Simulation summary

formula  symmetry  case  functional  remark  result
Ba2TiRuO6  I4/mmm  neutral Ti-on-Ba antisite, 30-atom cell, from the pure elements  MACE-MPA-0 (machine-learned potential)  -  E_form 1.25 eV
Ca-Mg-Ga-Al compound Ca2MgGa3Al4  P-4m2  neutral missing Ca atom, supercell size: 30 atoms  DFT-r2SCAN  -  average outward relaxation of the first-neighbor shell around the defect -0.020 Å; largest host-atom relaxation distance 0.078 Å
CoAgAl  I4mm  (100) surface, 8.7 Å film  EV93  -  near-Fermi-level density of states (DOS, window half-width ≈ 0.2 eV) 0.623 states/eV per atom; spin polarisation near the Fermi level -35.36 %; largest local spin magnetic moment μ_spin 1.703 μB
NiCu  Pnma  (100) surface, 3.5 Å film  DFT-PBEsol  -  work function 4.99 eV
Nb-Mo-Sn compound NbMoSn4  I4/mcm  -  SevenNet-l3i5 (machine-learned potential)  -  bulk modulus 92 GPa
yttrium hexaboride (YB6)  Pm-3m  B-site N, 1 in every 48 substituted  DFT-PBEsol  -  near-Fermi-level density of states (DOS, window half-width ≈ 0.4 eV) 0.139 states/eV per atom
Sc-Ti-Co-Au compound Sc3TiCo16Au4  P-43m  -  DFT-r2SCAN  doubtful  E_form -0.20 eV/atom
Ti-Rh-Pd compound Ti3Rh2Pd  P4/mmm  -  r²SCAN+rVV10  -  near-Fermi-level density of states (DOS, window half-width ≈ 0.2 eV) 1.244 states/eV per atom